First-principles data

Task: estimate the binary-encounter-Bethe (BEB) theory on G0W0 levels//ωB97X-D3(BJ) result for gaseous SiMe2(SiMe3) (name: dimethyl(trimethylsilyl)silicon) (remark: not checked against measurements).
Answer: electron impact energy at maximum σ_ion 65 eV

Task: estimate the binary-encounter-Bethe (BEB) theory on G0W0 levels//ωB97X-D3(BJ) result for gaseous InF(NH2)2 (name: diamidofluoroindium) (remark: not checked against measurements).
Answer: electron impact energy at maximum σ_ion 90 eV

Task: estimate the binary-encounter-Bethe (BEB) theory on G0W0 levels//ωB97X-D3(BJ) result for gaseous HO2 (name: hydroperoxyl radical) (remark: not checked against measurements).
Answer: electron impact energy at maximum σ_ion 100 eV

Task: estimate the binary-encounter-Bethe (BEB) theory on G0W0 levels//ωB97X-D3(BJ) result for gaseous CHFCl2 (name: dichlorofluoromethane) (remark: not checked against measurements).
Answer: electron impact energy at maximum σ_ion 80 eV

Task: estimate the binary-encounter-Bethe (BEB) theory on G0W0 levels//ωB97X-D3(BJ) result for gaseous In(OMe)2 (name: dimethoxoindium) (remark: not checked against measurements).
Answer: electron impact energy at maximum σ_ion 82 eV

Task: estimate the binary-encounter-Bethe (BEB) theory on G0W0 levels//ωB97X-D3(BJ) result for gaseous AlCl3(C2H4) (name: trichloro(ethylene)aluminium) (remark: not checked against measurements).
Answer: electron impact energy at maximum σ_ion 68 eV

Q: What does binary-encounter-Bethe (BEB) theory on G0W0 levels//ωB97X-D3(BJ) give for gaseous GaMe3(NH3) (name: amminetrimethylgallium) (remark: not checked against measurements)?
A: The electron impact energy at maximum σ_ion is 72 eV.

Q: What does binary-encounter-Bethe (BEB) theory on G0W0 levels//ωB97X-D3(BJ) give for gaseous NH (name: imidogen) (remark: not checked against measurements)?
A: The electron impact energy at maximum σ_ion is 86 eV.